[r2SCAN+rVV10] atomic N adsorbed on GaAs(100)-(2×2), ending in As dimers with one H each, coverage 0.78 per nm², reacted: NH (with H from the surface, on As and Ga) (remark: not checked against measurements; other products may be lower): adsorption energy of the reacted state relative to the gas-phase molecule (negative if exothermic) = -4.39 eV
[r2SCAN+rVV10] MoCl5 adsorbed on hydroxylated monoclinic HfO2(001) with 7.6 × 10¹⁴ bridging OH per cm², coverage 0.95 per nm², reacted: split into MoCl4 (on Hf and O) and Cl (on Hf), 1 Mo-Cl bond opened (remark: not checked against measurements; other products may be lower): adsorption energy of the reacted state relative to the gas-phase molecule (negative if exothermic) = -2.41 eV